1. wurtzite AlN in P6<sub>3</sub>mc, Ca incorporated on the Al sublattice next to a missing Al atom (Ca<sub>Al</sub>–v<sub>Al</sub>), total spin moment of 2 μB in the +2 charge state and 1 μB in the +1 charge state: HISS (remark: the same atoms are lower as another defect; such values missed their lab check) luminescence band width at 0 K for capture of an electron by the defect with charge +2 0.56 eV
2. (101) face of alpha-cristobalite SiO<sub>2</sub> with 2.4 O-bound trimethylsilyl groups and 2.4 OH groups per square nanometre, C atom (in a molecule with no bond to the surface; bonded to 3 H and C) of intact adsorbed Si(nPr)(OMe)3, adsorption density 0.61 nm⁻²: PBEsol ΔSCF on r²SCAN+rVV10 geometries (remark: not checked against measurements; one of several forms of this termination) core-level C 1s binding-energy shift (relative to C bonded to 3 H and C in gaseous Si(nPr)(OMe)3) -0.37 eV